First-principles data

## PbAt$_{2}$, 2D form, bilayer, 0° twist, At over deeper-lying At
HSE06 hybrid DFT results
VBM depth below vacuum: 6.3 eV

## Sb$_{2}$S$_{2}$Te, 2D form, parallel bilayer, S-on-S stacking
r²SCAN+D3(BJ) results
VBM depth below vacuum: 5.9 eV